monoclinic Ag2SrBaSb2Se6 in Pm, #6 by hybrid DFT (HSE06) -> energy of formation -0.88 eV/atom
hexagonal Co-Ni compound Co3Ni(10-10) surface in P6_3/mmc, #194, t_film = 8.5 Å by vdW-DF-cx (remark: doubtful: it includes the strain energy of another functional's geometry) -> surface energy 2.83 J/m2
triclinic Zn10STe9 in P1, #1 by hybrid DFT (HSE06) -> lattice constant a 4.305 Å, lattice constant b 7.437 Å, lattice constant c 17.70 Å
tetragonal SrTiO3 in I4/mcm, Ge substituting for Ti, 1 in 8 by r²SCAN+rVV10 -> substitution energy 4.71 eV
AlIn7Se8 in Cm by r²SCAN+D3(BJ) -> mean electron mass 0.14 m_e
monoclinic titanium tin sulfide TiSn3S8 in P2/m, #10, free-standing 2D crystal, 1 ML by rev-vdW-DF2 -> cleavage energy 0.30 J/m2
tetragonal Mo-Fe-Pt compound MoFe2Pt3 in P4/mmm, #123 by r²SCAN-L (remark: doubtful: it includes the strain energy of another functional's geometry) -> energy of formation -0.23 eV/atom
orthorhombic strontium platinum antimonide SrPtSb2 in Cmcm, #63 by PET-OMat-S (machine-learned potential) -> energy of formation -0.74 eV/atom
triclinic magnesium zirconium titanium oxide Mg4Zr3TiO12 in P-1, #2 by DFT-PBEsol -> transverse speed of sound in a polycrystal 4.448 km/s, elastic Debye temperature 663.9 K
monoclinic potassium gadolinium palladium oxide KGdPdO3 in C2/m, #12, neutral V_Gd center, 36-atom supercell by hybrid DFT (HSE06) -> calculated gap between filled and empty levels 0.584 eV, largest spin moment on one atom 6.930 μB
hexagonal niobium(IV) selenide in P6_3/mmc, #194, P_Se center (site 2 of 2), sublattice concentration 1/32 by rev-vdW-DF2 (remark: doubtful: the cells may differ in a second way, such as a distortion that only some of them made, so their differences needn't come from the stated change) -> density of states within about 0.4 eV of the Fermi level 0.612 states/eV per atom
tetragonal Al3Ga2N4P in I-4m2, #119 by DFT-PBEsol -> bulk modulus 163 GPa
hexagonal plutonium(III) hydride in P6_3/mmc, #194 by TASK (remark: not the ground state) -> density of states within about 0.4 eV of the Fermi level 0.399 states/eV per atom, spin polarisation near the Fermi level 99.93 %, largest spin moment on one atom 4.982 μB
tetragonal Ca-Hf-Ni compound CaHfNi2(110) surface in P4/mmm, #123, t_film = 9.1 Å by DFT (r2SCAN) -> calculated band gap 0.00 eV
tetragonal thorium rhodium boride ThRh4B4 in P4_2/nmc, #137 by DFT-PBEsol -> lattice constant a 5.332 Å, lattice constant c 7.494 Å; vs observed: a = 5.356, c = 7.538 Å (single crystal, 293 K, single-crystal X-ray diffraction)
monoclinic hafnium niobium carbide HfNb2C2 in C2/m, #12, Mo_Nb center, sublattice concentration 1/14 by hybrid DFT (HSE06) -> density of states within about 0.4 eV of the Fermi level 0.232 states/eV per atom
In2TeS, free-standing 2D crystal by rev-vdW-DF2 (remark: doubtful) -> ionization energy 5.81 eV
LiTl2GaF6 in P-3m1, (11-20) surface, 5.9 Å film by DFT (r2SCAN) -> ionization energy 7.36 eV
trigonal titanium vanadium silicide Ti9VSi6 in P312, #149, neutral vanadium self-interstitial, 32-atom supercell, elemental reference states by hybrid DFT (HSE06) (remark: doubtful: it includes the strain energy of another functional's geometry) -> defect formation energy 2.95 eV
tetragonal MnBaPF in P4/nmm, #129 by SOGGA11 -> density of states within about 0.4 eV of the Fermi level 0.622 states/eV per atom, spin polarisation near the Fermi level -53.00 %, largest spin moment on one atom 1.221 μB
trigonal Zn2Cd4S3Te3 in P3m1, #156, In_Cd center (site 2 of 4), sublattice concentration 1/12 by MS0 (remark: doubtful: it includes the strain energy of another functional's geometry) -> substitution energy 0.96 eV
Cu2MoCl6 in R3 by HSE06+D3(BJ) (remark: doubtful) -> calculated band gap 0.65 eV
trigonal Ga8P5As3 in P3m1, #156, Al_Ga center (site 2 of 8), sublattice concentration 1/24 by HSE12 -> calculated widest gap near the Fermi level 2.038 eV, calculated gap between filled and empty levels 2.038 eV
Y-Rh-Au compound Y3Rh2Au3, (10-10)-oriented slab, thickness t ≈ 12 Å (ordered-cell indices), Pd substitution at the outermost Rh sites by DFT-PBEsol (remark: doubtful) -> density of states within about 0.2 eV of the Fermi level 0.599 states/eV per atom